{"formula": "NaZn4As3", "sg": "P63/mmc", "xc": "DFT (r2SCAN)", "heat of formation [eV per atom]": -0.35}
{"formula": "Ti5RuPd4", "sg": "P4/mmm", "xc": "DFT (r2SCAN)", "heat of formation [eV per atom]": -0.57}
{"formula": "NbBaTl2Br8", "sg": "P2/m, No. 10", "xc": "r²SCAN+rVV10", "heat of formation [eV per atom]": -1.32}
{"formula": "C30H30N4O8", "sg": "P-1, No. 2", "xc": "r²SCAN+rVV10", "heat of formation [eV per atom]": -0.28}
{"formula": "PdCo4Hf", "sg": "F-43m, No. 216", "xc": "DFT (r2SCAN)", "heat of formation [eV per atom]": -0.24}
{"formula": "GdPdCd", "sg": "P-62m", "xc": "DFT (r2SCAN)", "heat of formation [eV per atom]": -0.69}
{"formula": "TaCa2Na3O6", "sg": "C2/m, No. 12", "xc": "DFT (r2SCAN)", "heat of formation [eV per atom]": -2.76}
{"formula": "IrCoFe14", "sg": "Cmmm, No. 65", "xc": "DFT (r2SCAN)", "heat of formation [eV per atom]": -0.08}